[LAK on r2SCAN geometries] amorphous InGaZnO4 of low density (4.75 g/cm³), Ga atom (bonded to 4 O; 3.15 Å from the defect) at an O vacancy holding one H (charge -1; as H on metal; the missing O was bonded to 3 In; nearest metals In at 2.0 Å, In at 2.2 Å, In at 2.3 Å, Ga at 3.2 Å and Zn at 3.6 Å) (remark: such values missed their lab check; a learned potential made the glass; it may ionize in a larger cell; metals trap two of the electrons, and in HSE06 such forms are almost never as stable as charge +1): quadrupole coupling C_Q of ⁷¹Ga = -14.9 MHz
[transition-state theory on r2SCAN+rVV10] amorphous silicon oxycarbide with 9% C and no H (modelled as Si42C10O64), one HCl molecule, at one cell's bottleneck, in a ring of 10 Si, 1 C and 9 O atoms, centred 2.32 Å from the nearest atom of the undisturbed glass, closest contact H to O 1.65 Å (remark: not checked against measurements; the glass is a bond-switching model; for the intact gas, which may also react with the glass; the top is approximate, as no saddle converged; uncertain by an order of magnitude or more; a real film may be far more permeable): log10 of the permeability in mol/(m s Pa) (that cell's, dilute gas, 200 °C) = -23.2, log10 of the permeability in mol/(m s Pa) (that cell's, dilute gas, 400 °C) = -21.0, log10 of the permeability in mol/(m s Pa) (that cell's, dilute gas, 900 °C) = -18.7
[transition-state theory on rev-vdW-DF2//r2SCAN+rVV10] clean (110) facet of W, reaction HfCp(NMe2)3 → Hf(C5H5)(NMe2)2* + NMe2* (HfCp(NMe2)3 = (cyclopentadienyl)tris(dimethylamido)hafnium) at a full inhibitor layer of acetic acid (bound by AcOH → C2H3O2* + ½ H2; 7.4 per nm²), less one molecule per cell,, 1.48 nm² slab cell, gas phase at 10 Pa (remark: not checked against measurements; from a constrained structure, not a true saddle; the inhibitors move aside, over an unknown barrier; with estimated vibrations): log10 of the rate constant of the reaction from the adsorbed state in s⁻¹ (250 °C) = -42.0
[r2SCAN+rVV10] perovskite SrTiO3, (110) film at -0.5% biaxial strain, space group Cm (remark: not checked against measurements; its symmetry isn't settled): effective coordination number of Ti = 6, largest displacement of Ti from its ideal site = 0.03 Å, largest displacement of O from its ideal site = 0.15 Å
[r2SCAN+rVV10] Ce-doped polar orthorhombic Hf₀.₅Zr₀.₅O₂ (Pca2₁) with Ce on 6.25% of cation sites, (111) film, in-plane biaxial strain +1%, a single quasi-random Hf₁₅Zr₁₅Ce₂O₆₄ configuration: mean Born effective charge of Ce = 5.48 e, mean Born effective charge of Hf = 5.28 e, mean Born effective charge of Zr = 5.36 e, mean Born effective charge of O = -2.66 e
[RPBE on rescaled rev-vdW-DF2 geometries] boron in-diffusion at the stepped Mo(321) surface, 1.8 B/nm², most stable site at depth ≤ 2.15 Å → most stable site at 2.15–4.3 Å depth (remark: not checked against measurements): overall barrier (without zero-point energy) = 1.85 eV
[rev-vdW-DF2] surface-bound CH₂CHCHCH on (101̄1)-oriented hexagonal MoSi₂ with silicon termination: shortest bond from adsorbate C to surface Si = 1.89 Å, shortest bond from adsorbate C to surface Mo = 2.31 Å, longest C-H bond length within the adsorbate = 1.11 Å, longest C-C bond length within the adsorbate = 1.53 Å
[HSE06 ΔSCF on r2SCAN+rVV10 geometries] amorphous SiO₂ with 4.1 OH groups/nm², O atom (in a molecule with no bond to the surface; bonded to C; accepting 2 H bonds from O) of intact adsorbed hexafluoroacetylacetone (enol), 0.69 nm⁻² coverage (remark: its lab check passed, but had no case like this; one small patch, and a learned potential made the glass; the surface is metastable, as it has a lower form): core-level O 1s binding energy (from the vacuum level of the adsorbate-free surface, calibrated to one measured line) = 538.44 eV, core-level O 1s binding-energy shift (relative to the substrate's own line) = 0.27 eV